DFT-r2SCAN gives a C-for-N substitution (C(N)) (next to 3 Al and 1 Sc) in Al₄N₆ScY (Cm) (1 of 18 replaced) a substitution energy of 4.49 eV.
DFT-PBE gives an As-for-Ge substitution (As(Ge)) (site 2 of 6) in ordered Ge₀.₆Si₀.₄ (P1) (1 of 18 replaced) (remark: doubtful: it includes the strain energy of another functional's geometry) a substitution energy of 0.47 eV.
PBEsol+D3(BJ) predicts that a Pb-for-Al substitution (Pb(Al)) (site 2 of 3) in ordered Ga₀.₅Al₁.₅O₃ (R3) (1 of 12 replaced) (remark: doubtful: it includes the strain energy of another functional's geometry) has a substitution energy of 7.88 eV.
PET-OMat-S (machine-learned potential) predicts that V substituting for Ta in TaMoS3Te (P3m1) (1 in 4) (remark: doubtful: it includes the strain energy of another functional's geometry) has a substitution energy of 0.70 eV.
DFT-r2SCAN gives a C-for-N substitution (C(N)) in BrNNa₂ (P6̄m2) (1 of 8 replaced) a substitution energy of -0.36 eV.
DFT-PBE predicts that a Mo-for-W substitution (Mo(W)) in Al₄W (I4/m) (1 of 5 replaced) has a substitution energy of -0.53 eV.
DFT-PBE predicts that an As-for-C substitution (As(C)) (next to 4 Si) in C₂SiW (P3m1) (-0.5% biaxial strain in the (0001) plane (indexed on the ordered cell), 1 in 16) (remark: doubtful: it includes the strain energy of another functional's geometry) has a substitution energy of 2.62 eV.
DFT-PBEsol gives Zn substituting for Al (site 3 of 3) in InAl5Sb6 (P2) (1 in 10) a substitution energy of 0.52 eV.
SevenNet-0 (machine-learned potential) gives a Br-for-S substitution (Br(S)) (site 3 of 3) in Pb₃S₂Se (P1̄) (1 of 12 replaced) a substitution energy of -0.67 eV.
PET-MAD-S 1.6 (machine-learned potential) predicts that a N-for-Se substitution (N(Se)) (site 3 of 4) in ordered Hf₀.₅Ti₀.₅Se₂ (Pc) (1 of 16 replaced) has a substitution energy of 0.79 eV.
DFT-PBE gives Hf substituting for Y in KYC4 (C2/m) (1 in 6) a substitution energy of 1.22 eV.
DFT-PBE predicts that an In-for-Ni substitution (In(Ni)) in gamma-dinickel orthosilicate (1 of 8 replaced) (remark: doubtful) has a substitution energy of -0.35 eV.
DFT-PBE gives a Bi-for-Te substitution (Bi(Te)) in a sheet of HfSTe (1 of 12 replaced) (remark: doubtful: it includes the strain energy of another functional's geometry) a substitution energy of 1.53 eV.
r2SCAN+SOC predicts that a Ge-for-Sb substitution (Ge(Sb)) in cuprostibite (dicopper antimonide) (1 of 8 replaced) (remark: doubtful: it includes the strain energy of another functional's geometry) has a substitution energy of 0.29 eV.
DFT-PBEsol predicts that a Pb-for-In substitution (Pb(In)) in ordered In₀.₅Al₀.₅As₀.₅Sb₀.₅ (P3m1) (1 of 9 replaced) (remark: doubtful) has a substitution energy of 0.95 eV.
r2SCAN+rVV10 gives a Cl-for-S substitution (Cl(S)) (site 4 of 5) in ordered BaSe₀.₇₅S₁.₂₅ (P1) (1 of 15 replaced) (remark: doubtful: it includes the strain energy of another functional's geometry) a substitution energy of -0.99 eV.
r2SCAN+rVV10 gives an Al-for-Si substitution (Al(Si)) (next to 2 Si, 4 Ti and 3 Zr) in ordered Zr₀.₅Ti₀.₅Si (Pmn2₁) (1 of 16 replaced) (remark: doubtful: it includes the strain energy of another functional's geometry) a substitution energy of 0.81 eV.
DFT-r2SCAN predicts that a Ga-for-Si substitution (Ga(Si)) in C₂SiZr (R3m) (1 of 7 replaced) has a substitution energy of 1.54 eV.
PBE+D3(BJ) gives S substituting for N (site 4 of 4) in Si2GeN4 (P21/m) (1 in 16) (remark: doubtful: it includes the strain energy of another functional's geometry) a substitution energy of 2.88 eV.
LAK gives a F-for-O substitution (F(O)) in disodium molybdate (I4₁/amd) (1 of 16 replaced) (remark: doubtful: it includes the strain energy of another functional's geometry) a substitution energy of 0.44 eV.
SevenNet-l3i5 (machine-learned potential) predicts that a Sb-for-Si substitution (Sb(Si)) in kesterite copper zinc silicon selenide (1 of 4 replaced) has a substitution energy of 1.06 eV.
DFT-PBEsol gives an O-for-N substitution (O(N)) (site 3 of 4) in InN₆Sc₅ (P2/m) (1 of 12 replaced) (remark: doubtful: it includes the strain energy of another functional's geometry) a substitution energy of -2.63 eV.
DFT-PBEsol predicts that a P-for-O substitution (P(O)) (site 2 of 3) in O₈Si₃Ti (Immm) (1 of 24 replaced) has a substitution energy of 8.83 eV.
DFT (LDA) gives a C-for-Al substitution (C(Al)) (next to 1 Al and 3 S) in ordered AlSe₀.₅S₀.₅ (P6̄m2) (1 of 16 replaced) (remark: doubtful: it includes the strain energy of another functional's geometry) a substitution energy of 5.42 eV.